Simulation summary

GGA-PBEsol run on Fe4IrCd5 [P4/mmm, tetragonal] finished: D_calc = 10.47 g/cm³, average nearest-neighbor distance ⟨dNN⟩ = 2.715 Å, cell parameter a = 3.278 Å, cell parameter along the c axis = 14.43 Å, avg. 1NN shell distance (Cd site) = 2.889 Å
AM05 run on Rb3RhH6 [Fm-3m, cubic] finished: enthalpy of formation = -0.39 eV per atom
rev-vdW-DF2 run on HfSn2PtS8 [P3m1, trigonal] finished: mean atomic volume = 21.9 Å³ per atom
GGA-PBEsol run on BaAlGeH [P3m1, trigonal], uniaxial [0001] strain of +1.5%, laterally clamped finished: lowest ω_opt(Γ) (< 0 if imaginary) = 106.3 cm⁻¹